Computed values

compound, system, method, remark, E_VBM − E_vac (top side) [eV], energy of the conduction band bottom with the top-side vacuum level set to zero [eV]
"SnSSe on ZrS2 with the Se plane at the interface (Se-Sn-S upward), AbC AbC stacking", "sites lettered from the bottom, anions in capitals, strained to a common lattice", optB86b-vdW, not checked against measurements, -6.314, -5.762